Calculated properties

r2SCAN+rVV10 predicts that the Al-terminated LiAlO2(101)–Pd(001) interface (remark: this method failed a lab check: a work of adhesion's change between two substrates) has a work of separation W_sep of 1.58 J/m², an adhesion work (no more than twice the surface energy of the metal) of 1.58 J/m² and a Young contact angle θ_Y of 104 °.

r2SCAN+rVV10 with HSE06 band edges gives In2S3(001)/SrTiO3(100) a band offset VBM(film) − VBM(substrate) of 0.85 eV and a band offset CBM(film) − CBM(substrate) of -0.55 eV.

DFT (r2SCAN) predicts that the ZnZr–amorphous Al2O3 interface (remark: a learned potential made the glass) has a work function of the metal surface exposed by separating the interface of 3.597 eV and an unrelaxed W_sep of 2.187 J/m².

r2SCAN with HSE06 band edges gives the Si(110)/C49-TiSi2 interface, with Cl segregation (remark: this method failed its lab check) a Φ_Bn of 0.34 eV and a Φ_Bp of 0.78 eV.

r2SCAN+rVV10 with HSE06 band edges predicts that monolayer WSSe (Se side down) on Nb(100) (remark: this method failed a lab check: a barrier's change between two contacts, against spectra) has a Φ_Bn of 0.706 eV and a Φ_Bp of 1.224 eV.

r2SCAN+rVV10 gives Fm-3m PbS(111) on R-3m YOF(0001) a work of separation W_sep of 0.18 J/m², a shortest nearest-neighbor distance across the interface of 2.86 angstrom and an interface dipole Δ of 0.10 eV.

r2SCAN+rVV10 predicts that InGaP2(112) [zincblende (110)]/AlP(110) (remark: not checked against measurements) has a band offset VBM(film) − VBM(substrate) of 0.68 eV and a band offset CBM(film) − CBM(substrate) of 0.18 eV.

r2SCAN+rVV10 with HSE06 band edges gives cubic CuI(110)/InGaAs2(100) [zincblende (110)] (remark: not checked against measurements) a band offset VBM(film) − VBM(substrate) of -0.44 eV and a band offset CBM(film) − CBM(substrate) of 1.56 eV.

DFT (r2SCAN) predicts that Sn in place of Si at the interface of Sc3Si5(11-20) on Si(001) (0.56×10¹⁴ per cm²) (remark: an idealized interface; this method failed its lab check) has an E(impurity at interface) − E(impurity in bulk Si) of -0.59 eV, an interface segregation energy with respect to a bulk-like site in Sc3Si5 of -0.43 eV and an electron Schottky barrier height shift, doped minus undoped of 0.04 eV.

r2SCAN+rVV10 predicts that trigonal La2O3(0001) on top of BeS(110) has a work of separation W_sep of 1.36 J/m², a shortest nearest-neighbor distance across the interface of 1.56 angstrom and an interface dipole Δ of -2.10 eV.

r2SCAN+rVV10 gives the diamond-structured C(110)–Sr(001) interface an interface distance d_int of 2.00 angstrom.

r2SCAN+rVV10 predicts that P63/mmc Nd(0001) on Pnma NiGe(001) has a work of separation W_sep of 2.97 J/m², a shortest nearest-neighbor distance across the interface of 2.66 angstrom and a contact potential difference V_CPD of -1.25 eV.

r2SCAN+rVV10 gives Pnma NiSi(001) on R-3c Al2O3(01-12) a shortest nearest-neighbor distance across the interface of 1.71 angstrom and an interface dipole Δ of 0.92 eV.

DFT (r2SCAN) gives the AlN(10-10)/Ni5Ga3 interface an interfacial energy of 2.20 J/m².

r2SCAN+rVV10 with HSE06 band edges gives MoSi2(110) on ZnSe(110) (remark: this method failed a lab check: a barrier's change between two metals on one substrate) a Φ_Bn of 0.97 eV and a Φ_Bp of 1.38 eV.

r2SCAN+rVV10 gives P63/mmc AlTi4N3(0001) on P4/nmm TaMoN(001) a work of separation W_sep of 3.31 J/m², a shortest nearest-neighbor distance across the interface of 2.12 angstrom and a contact potential difference V_CPD of 2.17 eV.

r2SCAN+rVV10 predicts that SiGe(110)/InGaP2(100) [zincblende (110)], coincidence cell 3 (remark: this method missed its lab check) has a band offset VBM(film) − VBM(substrate) of 0.55 eV and a band offset CBM(film) − CBM(substrate) of -0.15 eV.

r2SCAN+rVV10 gives the O-terminated PtCoO2(0001)–Co(0001) interface a work of separation W_sep of 3.29 J/m², an adhesion work (no more than twice the surface energy of the metal) of 3.29 J/m², a Young contact angle θ_Y of 73 ° and an interface distance d_int of 1.85 angstrom.

a dielectric-dependent hybrid + SOC predicts that PbTiO3/KNbO3 on KNbO3(001) (remark: this method failed a lab check: barrier for electrons) has a band offset CBM(second layer) − CBM(first layer) of -0.469 eV.

DFT (r2SCAN) gives the Si(110)/Sr5Si3 interface, with N segregation an interfacial energy of 0.00 J/m².

DFT (r2SCAN) gives the 4H-SiC(000-1)/PdSn4 interface an interfacial energy of 1.43 J/m².

r2SCAN+rVV10 gives TiC(100) on top of hexagonal MoS2(0001) a shortest nearest-neighbor distance across the interface of 2.80 angstrom and an interface dipole Δ of -0.03 eV.

r2SCAN+rVV10 gives PtSe2 on WTe2 an interlayer binding energy per unit area of 16.16 meV/Å², a vertical distance between the layers of 3.661 angstrom and an interface dipole Δ of 0.188 eV.

r2SCAN+rVV10 gives Cmcm Gd3NbO7(100) on F-43m CdS(110) a shortest nearest-neighbor distance across the interface of 2.20 angstrom.